1. Sr2CaSnN (space group P4/mmm): r2SCAN+rVV10 net magnetic moment μ 0.00 μ_B/atom
2. CaFe5O7 (space group Cmcm): r2SCAN+U net magnetic moment μ 0.00 μ_B/atom
3. CaO6RhRu (space group P-31c): r2SCAN meta-GGA net magnetic moment μ 0.00 μ_B/atom
4. Rb3TlOs2O8 (space group P-3m1): r2SCAN meta-GGA net magnetic moment μ 0.00 μ_B/atom